First-principles data

## tetragonal K2 Mo1 O6 Ti1 (P4/mmm, no. 123), at the lattice parameters of K$_2$ZrMoO$_6$
DFT-PBE results
density of states within about 0.2 eV of the Fermi energy: 0.104 states/eV per atom

## AgZn (Pm-3m), on the lattice of MnZn
optB88-vdW results
density of states within about 0.2 eV of the Fermi energy: 0.213 states/eV per atom
mean Fermi speed: 15.59 10⁵ m/s

## Se4 Sn1 V1, two-dimensional crystal, ε$_{biax}$ = -0.75% in plane
DFT-PBE results
density of states within about 0.2 eV of the Fermi energy: 0.502 states/eV per atom
spin polarisation near the Fermi level: 65.23 %
largest local magnetic moment (spin contribution): 0.993 Bohr magnetons
strain energy E$_s$: 1.225 meV/atom
mean in-plane 2D stress (positive = tensile): -0.570 N/m

## rhombohedral Hg1 Se2 Zn1 (R-3m, no. 166)
DFT (LDA) results
density of states within about 0.2 eV of the Fermi energy: 0.443 states/eV per atom
mean Fermi speed: 4.750 10⁵ m/s

## orthorhombic Al3 Ni1 Ru2 (Cmmm, no. 65), biaxially strained by +0.75% in the (001) plane
DFT (LDA) results
remark: doubtful: the average over energy may be far from the value at the Fermi level itself, and can even change the other way
density of states within about 0.2 eV of the Fermi energy: 0.270 states/eV per atom

## trigonal Co1 Ir1 Pt1 Si6 (P3m1, no. 156), pressure: 4.5 GPa
DFT-PBE results
density of states within about 0.2 eV of the Fermi energy: 0.253 states/eV per atom

## Pd2Si (P-62m), -2.4% uniaxial strain along [1-100]
DFT-PBEsol results
density of states within about 0.2 eV of the Fermi energy: 0.210 states/eV per atom
strain energy E$_s$: 2.746 meV/atom
tension-positive uniaxial stress: -2.609 GPa

## orthorhombic Ca1 Cu3 Zn2 (Cmmm, no. 65), +3% axial strain along [100] at fixed cross-section
PW91 results
remark: doubtful: the k-mesh, or the interpolation on it, may be too coarse
density of states within about 0.2 eV of the Fermi energy: 0.442 states/eV per atom

## orthorhombic Co2 Nb1 Ru2 Ta1 (Imm2, no. 44)
DFT-PBEsol results
density of states within about 0.2 eV of the Fermi energy: 1.338 states/eV per atom

## tetragonal Al1 Cu1 Sn1 (I4mm, no. 107)
r2SCAN+D3(BJ) results
density of states within about 0.2 eV of the Fermi energy: 0.355 states/eV per atom
mean Fermi speed: 12.31 10⁵ m/s

## rhombohedral Al5 In2 (R-3m, no. 166), -1.2% axial strain in the [11-20] direction
DFT-PBE results
density of states within about 0.2 eV of the Fermi energy: 0.428 states/eV per atom
strain energy E$_s$: -0.311 meV/atom
tension-positive uniaxial stress: 0.099 GPa

## tetragonal Al1 Cu3 (P4/mmm, no. 123)
DFT-PBEsol results
density of states within about 0.2 eV of the Fermi energy: 0.299 states/eV per atom
mean Fermi speed: 10.18 10⁵ m/s